DFT results

Q: What does PET-OMAD-S (machine-learned potential) give for B3 HfN?
A: The formation enthalpy is -1.6 eV per atom.
As measured, HfN (B1, Fm-3m) has a formation enthalpy of -88.2 kcal/mol (298 K).

Task: estimate the MACE-MPA-0+D3(BJ) (machine-learned potential) result for Ba3ZrHf2O9 (space group Cmmm).
Answer: formation enthalpy -3.6 eV per atom

Task: estimate the rVV10 result for MgAg$_{2}$ (space group No. 227).
Answer: formation enthalpy -0.1 eV per atom

Q: What does SevenNet-l3i5 (machine-learned potential) give for CsAlSiO$_{4}$ (space group No. 173)?
A: The formation enthalpy is -2.8 eV per atom.

Task: estimate the vdW-DF result for PbZnSeTe (space group No. 160).
Answer: formation enthalpy -0.4 eV per atom

Task: estimate the r2SCAN result for cubic WO$_{3}$.
Answer: formation enthalpy -2.3 eV per atom
Experimentally, it has a formation enthalpy of -843 kJ/mol, or -2.18 eV/atom (ReO3 type).

Q: What does LDA give for SnMgO$_{2}$ (space group No. 99)?
A: The formation enthalpy is -2.1 eV per atom.

Task: estimate the PBEsol result for Fe$_{6}$PtNi (space group No. 123).
Answer: formation enthalpy 0.0 eV per atom

Q: What does MS2 give for LiSbO$_{2}$ (space group No. 166) (remark: doubtful: it includes the strain energy of another functional's geometry)?
A: The formation enthalpy is -1.3 eV per atom.

Q: What does PBEsol give for Ag2SeP (space group R-3m)?
A: The formation enthalpy is 0.2 eV per atom.

Q: What does PBE give for NdFeAgSi$_{3}$ (space group No. 187)?
A: The formation enthalpy is -0.2 eV per atom.

Q: What does PBE give for Bi$_{5}$Sb$_{3}$Se$_{12}$ (space group No. 6) (remark: doubtful: it includes the strain energy of another functional's geometry)?
A: The formation enthalpy is -0.3 eV per atom.

Task: estimate the PBE result for AlB$_{3}$N$_{2}$P$_{2}$ (space group No. 156) (remark: doubtful: it includes the strain energy of another functional's geometry).
Answer: formation enthalpy -0.5 eV per atom

Task: estimate the PET-OMAD-S (machine-learned potential) result for CsSnClI$_{2}$ (space group No. 47).
Answer: formation enthalpy -1.2 eV per atom

Task: estimate the r2SCAN+D3(BJ) result for RbGeI$_{3}$ (space group No. 221).
Answer: formation enthalpy -1.1 eV per atom

Q: What does PBEsol give for rhombohedral BiAlO3 (space group R3c)?
A: The formation enthalpy is -2.2 eV per atom.

Task: estimate the LDA result for HfZrNbN$_{3}$ (space group No. 11) (remark: doubtful: it includes the strain energy of another functional's geometry).
Answer: formation enthalpy -1.9 eV per atom

Task: estimate the PET-OMat-S (machine-learned potential) result for Ga2AlN3 (space group P3m1) (P3m1 order with 17% unlike pairs).
Answer: formation enthalpy -0.8 eV per atom

Q: What does PET-OMat-S (machine-learned potential) give for WSi (space group No. 65)?
A: The formation enthalpy is 0.2 eV per atom.

Task: estimate the PBE result for La2CrC4 (space group Ibam).
Answer: formation enthalpy -0.1 eV per atom

Q: What does PBE+D3(BJ) give for Mo$_{2}$SSe$_{2}$Te (space group No. 156)?
A: The formation enthalpy is -0.6 eV per atom.

Q: What does r2SCAN+SOC give for GaAlBi$_{2}$ (space group No. 156)?
A: The formation enthalpy is 0.0 eV per atom.

Task: estimate the PBE+D3(BJ) result for WSbBr (space group P-6m2).
Answer: formation enthalpy 0.3 eV per atom

Q: What does SCAN give for CaCO$_{3}$ (space group No. 150) (remark: doubtful: it includes the strain energy of another functional's geometry)?
A: The formation enthalpy is -2.5 eV per atom.
Experiment gives CaCO3 (trigonal, R-3c) a formation enthalpy of -1207 kJ/mol.

Task: estimate the RPBE result for ferroelectric orthorhombic ZrO$_{2}$ (remark: doubtful: it includes the strain energy of another functional's geometry).
Answer: formation enthalpy -3.2 eV per atom
Experimentally, ZrO2 (monoclinic, P21/c) has a formation enthalpy of -263.1 kcal/mol (298 K).

Task: estimate the PBE+D3(BJ) result for RbAgBr$_{2}$ (space group No. 164).
Answer: formation enthalpy -1.2 eV per atom

Q: What does r2SCAN+D3(BJ)+SOC give for Th5Sb3 (space group P63/mcm) (remark: doubtful: it includes the strain energy of another functional's geometry)?
A: The formation enthalpy is -0.8 eV per atom.

Q: What does PBE give for NdCo9Si2 (space group I41/amd, no. 141)?
A: The formation enthalpy is -0.3 eV per atom.

Q: What does PBE give for BiPTa$_{2}$O$_{4}$Se$_{4}$ (space group No. 8)?
A: The formation enthalpy is -1.3 eV per atom.

Q: What does r2SCAN give for Y$_{2}$GaAlN$_{4}$ (space group No. 156)?
A: The formation enthalpy is -1.2 eV per atom.

Q: What does LDA give for 1T-LiTiS$_{2}$ (remark: doubtful: it includes the strain energy of another functional's geometry)?
A: The formation enthalpy is -1.7 eV per atom.

Q: What does PBEsol+D3 give for a freestanding sheet of Bi$_{2}$Se$_{3}$?
A: The formation enthalpy is -0.3 eV per atom.